DFT results

Compound  Space group  Method  Result
monoclinic Ca₃Si₈P₁₄  P2₁/c  HSE06  theoretical smallest direct band-gap energy E_g,dir 1.94 eV; theoretical SOC-corrected band gap 1.52 eV
tetragonal Pr₇Co₆Al₇  P4/mbm  r2SCAN  net magnetic moment excluding 4f moments 0.00 μB per formula unit
monoclinic CoRu₃As₈  P2/m  r2SCAN  volume per atom 16.5 Å³ per atom
tetragonal Ba₂SrCu₃O₆  P4/mmm  r2SCAN  volume per atom 15.3 Å³ per atom
orthorhombic NbFeSi  Pnma  r2SCAN  mean Bader charge on niobium atoms 1.04 e; mean Bader charge on iron atoms -0.09 e; mean Bader charge on silicon atoms -0.95 e
Ru2SbAs3  Pm  r2SCAN  C44 69.5 GPa; C55 138 GPa; C66 127 GPa; C15 -3.7 GPa; C25 -2.0 GPa; C35 -8.3 GPa
orthorhombic Sr₂Zn₃Ga₅  Ibam  r2SCAN  resistivity × MFP, worst axis 19.0 ×10⁻¹⁶ Ω m²
triclinic BaAg₂Zn₂  P-1  r2SCAN  average atomic basin volume of barium from Bader analysis 29.3 Å³; average atomic basin volume of silver from Bader analysis 27.0 Å³; average atomic basin volume of zinc from Bader analysis 18.7 Å³
Hf3Co2NiGa3  P-62m  r2SCAN  E_form -0.58 eV/atom
La6Rh3Au  P21/m  r2SCAN  closest La–Rh contact distance 2.79 angstrom; closest La–Au contact distance 3.19 angstrom
Sc6BiSb2Te3  C2/m  r2SCAN+rVV10  imaginary part of the interband dielectric function at 0.5 eV 8.3; imaginary part of the interband dielectric function at 0.75 eV 4.2; imaginary part of the interband dielectric function at 1 eV 5.1; imaginary part of the interband dielectric function at 1.25 eV 7.1; imaginary part of the interband dielectric function at 1.5 eV 7.9; imaginary part of the interband dielectric function at 2 eV 8.7
monoclinic Cs₂Nb₃O₅Cl₇  C2/c  r2SCAN+rVV10  Cs 5p orbital occupancy per atom 6.0; mean energy of the filled cesium 5p states measured from the valence band edge -5.59 eV; Nb 4d orbital occupancy per atom 2.6; mean energy of the filled niobium 4d states measured from the valence band edge -3.26 eV; O 2p orbital occupancy per atom 4.7; mean energy of the filled oxygen 2p states measured from the valence band edge -2.51 eV
orthorhombic K₂PdBrCl₃  Amm2  r2SCAN+rVV10  average atomic basin volume of potassium from Bader analysis 20.5 Å³; average atomic basin volume of palladium from Bader analysis 21.5 Å³; average atomic basin volume of bromine from Bader analysis 36.5 Å³; average atomic basin volume of chlorine from Bader analysis 30.8 Å³
trigonal Rb₃PbMn₂F₉  P-3m1  r2SCAN+U shifted to the HSE06 gap  optical absorption edge at 1 μm⁻¹ (direct transitions only) 5.22 eV; theoretical absorption edge offset above E_g 0.17 eV; optical absorption edge at 10 μm⁻¹ (direct transitions only) 5.24 eV; α at 589 nm (direct transitions only) 0.00 per μm; ideal solar conversion efficiency of a 0.5 micron thick PV cell without phonon-assisted absorption 0.0 %
orthorhombic ScMnP  Pnma  r2SCAN  theoretical E_gap 0.00 eV
hexagonal AuTi₄N₂S  P-6m2  r2SCAN  bare intraband plasma frequency ħω_p 3.78 eV; minimum Drude plasma frequency over polarization directions 2.59 eV; energy of the lowest-lying plasmon 15.51 eV; quasi-static Q_LSPR (−ε_1/ε_2) at 633 nm 0.16; solar absorptance at zero transmittance 40 %; visible light transmission (VLT) through a 10 nm film 25 %
triclinic Am₉O₁₆  P-1  r2SCAN  closest Am–O contact distance 2.18 angstrom
AgCoAsO4  I-4  r2SCAN+U  linear pressure coefficient of E_g -11.1 meV/GPa; theoretical band-gap deformation potential dE_g/d ln V 0.68 eV; theoretical hydrostatic deformation potential of the lowest direct gap (dE/d ln V) 1.27 eV; d ln μ/d ln V of the magnetic moment μ 0.00; modulus of hydrostatic compression 61.4 GPa
cubic Ag₇PS₆  P2₁3  r2SCAN shifted to the HSE06 gap  n(0) 2.63; electronic dielectric constant 6.91; index of refraction at 589 nm 2.93; optical absorption edge at 1 μm⁻¹ (direct transitions only) 2.00 eV; theoretical absorption edge offset above E_g 0.03 eV; optical absorption edge at 10 μm⁻¹ (direct transitions only) 3.01 eV
Co4AuSe8  F-43m  r2SCAN  wavelength at the reflectance minimum 740 nm; reflectivity at the dip 40 %
orthorhombic Zr₂Zn₂Ga  Cmmm  r2SCAN  imaginary part of the interband dielectric function at 3 eV 16; imaginary part of the interband dielectric function at 5 eV 10
Y2Ni16Al  R3m  r2SCAN  modulus of rigidity (G) 82.6 GPa; Young's modulus 214 GPa; Poisson's ratio 0.29; D_calc 8.10 g/cm^3; modulus of hydrostatic compression 172 GPa; universal elastic anisotropy index 0.10
monoclinic BaMnNpO₅  C2/c  r2SCAN+U  site-projected magnetic moment of Mn 3.96 μB; site-projected magnetic moment of Np 1.18 μB
tetragonal La₂ScRh₄P₃  P-4m2  r2SCAN  imaginary part of the interband dielectric function at 0.5 eV 30; imaginary part of the interband dielectric function at 0.75 eV 26; imaginary part of the interband dielectric function at 1 eV 29; imaginary part of the interband dielectric function at 1.25 eV 21; imaginary part of the interband dielectric function at 1.5 eV 15; imaginary part of the interband dielectric function at 2 eV 15
Nb2V3Ga  P63/mmc  r2SCAN  average atomic basin volume of niobium from Bader analysis 16.9 Å³; average atomic basin volume of vanadium from Bader analysis 13.2 Å³; average atomic basin volume of gallium from Bader analysis 16.8 Å³
triclinic C₂₆H₂₀FeN₁₀O₄S₂  P-1  r2SCAN+rVV10  E_form -0.09 eV/atom
monoclinic Li₂FeSnO₄  C2/c  r2SCAN+U  net magnetic moment μ 0.00 μB/atom
MnCo3N  Pm-3m  r2SCAN  d ln μ/d ln V of the magnetic moment μ 0.42; modulus of hydrostatic compression 217 GPa
orthorhombic Sc₂Co₅Zn₅  Pmmm  r2SCAN  mean Bader charge on scandium atoms 1.60 e; mean Bader charge on cobalt atoms -0.37 e; mean Bader charge on zinc atoms -0.27 e
orthorhombic NaMg₂(SeO₃)₂(OH)  Pnma  r2SCAN  H 1s orbital occupancy per atom 0.3; mean energy of the filled hydrogen 1s states measured from the valence band edge -5.43 eV; Se 4p orbital occupancy per atom 2.1; mean energy of the filled selenium 4p states measured from the valence band edge -4.53 eV; O 2p orbital occupancy per atom 5.1; mean energy of the filled oxygen 2p states measured from the valence band edge -2.41 eV
Li3Tb3ZrS8  R-3m  r2SCAN  m_e* in the ab plane 0.52 m_e; c-axis electron effective mass 1.1 m_e
monoclinic KVP₂O₇  P2₁/c  r2SCAN+U  K 3p orbital occupancy per atom 6.0; mean energy of the filled potassium 3p states measured from the valence band edge -12.71 eV; V 3d orbital occupancy per atom 3.0; mean energy of the filled vanadium 3d states measured from the valence band edge -2.25 eV; P 3p orbital occupancy per atom 1.1; mean energy of the filled phosphorus 3p states measured from the valence band edge -6.85 eV